{"formula": "orthorhombic Zr2I5Cl", "sg": "Amm2", "xc": "CAM-B3LYP", "calculated gap between filled and empty levels [eV]": 3.744}
{"formula": "4H-ZnS", "case": "substitutional Ca on the Zn site (CaZn) (site 2 of 2), sublattice concentration 1/16", "xc": "AM05", "remark": "doubtful: it includes the strain energy of another functional's geometry", "substitution energy [eV]": -1.39}
{"formula": "Y4AlCl5", "sg": "C2/m", "xc": "DFT-PBEsol", "formation energy [eV/atom]": -1.62}
{"formula": "IrZnIn2", "sg": "P63/mmc", "case": "neutral In vacancy, 32-atom cell", "xc": "hybrid DFT (HSE06)", "density of states within about 0.4 eV of the Fermi level [states/eV per atom]": 0.250}
{"formula": "tetragonal CeCoSb2 (cerium cobalt antimonide)", "sg": "P4/nmm", "case": "(1 0 0) slab, 4.3 Å thick film", "xc": "DFT (r2SCAN)", "remark": "doubtful", "density of states within about 0.2 eV of the Fermi level [states/eV per atom]": 0.902}
{"formula": "tetragonal MgAl2O4 (magnesium aluminum oxide)", "sg": "I41/amd", "case": "substitutional Pd on the Mg site (PdMg), sublattice concentration 1/4", "xc": "AM05", "net spin moment of the cell [μB]": 2, "largest spin moment on one atom [μB]": 1.009}
{"formula": "triclinic Ga2Al2P3As", "sg": "P1", "case": "neutral Ga antisite on the P site (GaP) (site 6 of 6), pure-element reservoirs, 32-atom supercell", "xc": "MACE-MPA-0 (machine-learned potential)", "formation energy [eV]": 2.37}
{"formula": "tetragonal ZnGa2SiAs4", "sg": "I-42m", "case": "substitutional Ge on the Ga site (GeGa), sublattice concentration 1/10", "xc": "hybrid DFT (HSE06)", "remark": "doubtful: it includes the strain energy of another functional's geometry", "substitution energy [eV]": 1.92}
{"formula": "cubic Mn-Rh-Ga compound Mn2RhGa", "sg": "F-43m", "case": "neutral Ga antisite on the Mn site (GaMn) (next to 4 Mn and 4 Rh), 32-atom host supercell", "xc": "DFT (r2SCAN)", "remark": "not the ground state", "density of states within about 0.4 eV of the Fermi level [states/eV per atom]": 0.446, "spin polarisation near the Fermi level [%]": -13.58, "net spin moment of the cell [μB]": 59.91, "largest spin moment on one atom [μB]": 3.839}
{"formula": "Sn2SiGeO6", "sg": "C2/m", "xc": "MACE-MPA-0+D3(BJ) (machine-learned potential)", "formation energy [eV/atom]": -1.84}
{"formula": "rhombohedral K4Au7Ge2 (potassium gold germanide)", "sg": "R-3m", "case": "substitutional Ga on the Ge site (GaGe), sublattice concentration 1/4", "xc": "DFT (r2SCAN)", "density of states within about 0.4 eV of the Fermi level [states/eV per atom]": 0.231}
{"formula": "tetragonal Sc5P4O", "sg": "I4", "case": "substitutional La on the Sc site (LaSc) (13-fold site), sublattice concentration 1/15", "xc": "vdW-DF", "density of states within about 0.4 eV of the Fermi level [states/eV per atom]": 0.246}
{"formula": "cinnabar CdTe", "case": "substitutional Ru on the Cd site (RuCd), sublattice concentration 1/12", "xc": "TASK", "net spin moment of the cell [μB]": 2.002, "largest spin moment on one atom [μB]": 1.537}
{"formula": "KLi2Sb", "sg": "Pmmn", "case": "(010) surface, 14.0 Å film", "xc": "DFT-PBEsol", "ionization energy [eV]": 3.02}
{"formula": "γ-MoC", "case": "substitutional Sb on the Mo site (SbMo), sublattice concentration 1/18", "xc": "DFT-PBEsol", "density of states within about 0.4 eV of the Fermi level [states/eV per atom]": 0.279}
{"formula": "orthorhombic Hf-Cu-Ga compound Hf2Cu3Ga", "sg": "Fmmm", "case": "neutral Hf vacancy defect (VHf) (next to 8 Cu, 4 Ga and 2 Hf), 36-atom host supercell", "xc": "DFT-PBEsol", "density of states within about 0.4 eV of the Fermi level [states/eV per atom]": 0.627}
{"formula": "RbLiTe", "sg": "P4/nmm", "xc": "PET-OMat-S (machine-learned potential)", "elastic constant C44 [GPa]": 8.48, "Poisson's ratio (Hill average)": 0.251, "longitudinal speed of sound in a polycrystal [km/s]": 2.928, "transverse speed of sound in a polycrystal [km/s]": 1.688, "elastic Debye temperature [K]": 174.1}
{"formula": "clinopyroxene CaFeGe2O6", "xc": "PET-OMat-S (machine-learned potential)", "bulk modulus [GPa]": 88}
{"formula": "hP16-WB3", "case": "neutral B vacancy defect (VB), 48-atom host supercell", "xc": "HSE03", "density of states within about 0.4 eV of the Fermi level [states/eV per atom]": 0.103}
{"formula": "monoclinic CsBeCl3 (cesium beryllium chloride)", "sg": "C2/m", "case": "(1 1 0) slab, 7.0 Å thick film", "xc": "DFT (r2SCAN)", "ionization energy [eV]": 6.71}
{"formula": "(1 1 0)-oriented tetragonal Sc-Zr compound Sc3Zr surface", "sg": "P4/mmm", "case": "9.0 Å thick film", "xc": "r2SCAN+SOC", "work function [eV]": 2.93}
{"formula": "hexagonal La-Pd-Al compound LaPd2Al3", "sg": "P6/mmm", "xc": "HLE17", "density of states within about 0.4 eV of the Fermi level [states/eV per atom]": 0.733}
{"formula": "V3SiC", "sg": "Pnma", "case": "(001) surface, 16.7 Å film", "xc": "DFT (r2SCAN)", "density of states within about 0.2 eV of the Fermi level [states/eV per atom]": 0.661}
{"formula": "(1 1 0)-oriented tetragonal Ti-W compound TiW4 surface", "sg": "I4/m", "case": "14.9 Å thick film", "xc": "EAM (force field)", "surface energy [J/m2]": 3.17}